DFT results

- ordered Ge0.25Si0.75O2 [#5], B_Si (site 2 of 2), 1-in-6 replacement: PBEsol lattice constant a 6.981 Å, lattice constant b 6.940 Å, lattice constant c 6.784 Å, mean distance from the doped site to its 4 nearest neighbours 1.458 Å
- CrIr3Si4 [R3]: RPBE density of states within about 0.4 eV of the Fermi level 0.552 states/eV per atom, spin polarisation near the Fermi level 6.79 %, largest spin moment on one atom 0.576 μB
- ScAlGa2O6 [Cm]: PBEsol mean distance from Ga to its 4 nearest neighbours 1.915 Å, mean distance from Al to its 4 nearest neighbours 1.927 Å
- PdZn [#166], neutral V_Zn, periodic cell with 32 atoms: LDA density of states within about 0.4 eV of the Fermi level 0.392 states/eV per atom
- CaZn3O4 [R3m], F substituting for O (site 2 of 4), 25% F: LDA (remark: doubtful) net spin moment of the cell 0.000 μB, largest spin moment on one atom 0.000 μB
- CsICl2 [#166], S_I, 1-in-8 replacement: PBEsol lattice constant a 6.192 Å, lattice constant c 12.17 Å, mean distance from the doped site to its 2 nearest neighbours 2.290 Å, change in volume per atom -1.440 %
- Ga6N3P2As [#156]: PET-MAD-S 1.6 (machine-learned potential) elastic constant C44 53.39 GPa, Poisson's ratio (Hill average) 0.274, Vickers hardness (empirical estimate) 9.047 GPa
- BaTaSbO6 [P312], (11-20) surface, 10.7 Å film: PBEsol surface energy 0.96 J/m2
- Ru (10-10), 18.6 Å thick film: PBE density of states within about 0.2 eV of the Fermi level 1.052 states/eV per atom
- FeCoPtNi [#47], Al_Co, 1-in-8 replacement: PBEsol lattice constant a 3.595 Å, lattice constant b 3.629 Å, lattice constant c 3.682 Å, mean distance from the doped site to its 12 nearest neighbours 2.603 Å, change in volume per atom 0.605 %
- Mo2S2SeTe [#8]: LDA (remark: doubtful: it includes the strain energy of another functional's geometry) formation energy -0.79 eV/atom
- Sc5InN6 (010) [#12], 14.5 Å thick film: optB88-vdW (remark: doubtful: it includes the strain energy of another functional's geometry) surface energy 2.99 J/m2
- Fe2PtNi (110) [#47], 4.2 Å thick film: WC density of states within about 0.2 eV of the Fermi level 1.154 states/eV per atom, spin polarisation near the Fermi level -61.28 %, largest spin moment on one atom 2.927 μB
- Al5GaN6 [P31m]: HSE06@PBE calculated band gap 5.13 eV
- tetragonal GeO2 (110), 9.4 Å thick film: MACE-MPA-0 (machine-learned potential) surface energy 1.01 J/m2
- HfSnO4 [Cmmm], Sb substituting for Hf, 1 in 4: PBE lattice constant a 6.869 Å, lattice constant b 6.900 Å, lattice constant c 3.247 Å, mean distance from the doped site to its 6 nearest neighbours 2.122 Å, change in volume per atom 1.120 %